## Ta3MoN2 [P3m1]
WC results
density of states N(E) averaged over approximately E_F ± 0.2 eV: 0.494 states/eV per atom

## Si3C [P3m1], at 5 GPa
r2SCAN results
lattice parameter a: 3.346 Å
c-axis length: 5.833 Å
ρ: 2.827 g/cm3
average nearest-neighbor distance ⟨d_NN⟩: 2.004 Å
minimum distance from Si to its nearest neighbors: 1.900 Å
longest Si–X distance (X = first-shell neighbor): 2.321 Å

## Ag3SiF7 [Cm]
N12-SX results
calculated bandgap: 2.61 eV

## FeSi [Pm-3m]
PBEsol+DMFT results
largest screened d-shell local moment in the paramagnetic phase: 0.101 μB
highest instantaneous on-site magnetic moment of the d electrons: 1.553 μB
mass enhancement m*/m: 1.303

## CaZn4Se5 [I-4m2]
HSE06 results
remark: without LO-TO splitting
highest optical phonon frequency at Γ: 285 cm^-1

## Hf2WS3Te3 [P3m1]
r²SCAN+rVV10 results
ΔE_f: -0.96 eV atom⁻¹

## Zr3TiIn2C2 [P3m1]
r2SCAN results
density of states N(E) averaged over approximately E_F ± 0.2 eV: 0.271 states/eV per atom

## ZrPdGe [P63mc]
PET-MAD-S 1.6 (machine-learned potential) results
bulk modulus K: 139 GPa

## Hf2NbAl [P4/mmm], on the lattice of Hf2ZrAl
rev-vdW-DF2 results
density of states N(E) averaged over approximately E_F ± 0.2 eV: 1.013 states/eV per atom
average Fermi velocity: 3.118 10⁵ m/s

## In3Ga2AsSb4 [R3m], -0.75% uniaxial strain along [0001]
HISS+SOC results
calculated smallest direct gap: 0.244 eV
ΔE vs. the undeformed cell: 0.551 meV atom⁻¹
stress along the uniaxial loading direction (positive for tension): -0.786 GPa

## RhPd3Zn4 [P4/mmm]
r2SCAN results
bulk modulus K: 171 GPa

## Cu2HgSnS4 [I-42m], +1.5% biaxial strain in the (001) plane
PBEsol results
V/N: 21.0 Å^3/atom